compound  symmetry  system  method  result
Cs2CaH4  I4/mmm  -  PBEsol  mean atomic volume 22.3 Å3/atom
LiC2HO2  P-1  (010) surface, 4.7 Å film  vdW-DF-C09  IP 6.13 eV
NaCrF6(001) surface  Fm-3m  12.2 Å thick film  LDA  calculated band gap Eg 0.00 eV
Ta4Mo  I4/m  -  r²SCAN+D3(BJ)  ΔHf -0.10 eV/atom